First-principles data

Compound & Space group & Functional & Remark & Enthalpy of formation [eV/atom] \\
\hline
CrCoPt2 & I4/mmm & r²SCAN & not the ground state & -0.23 \\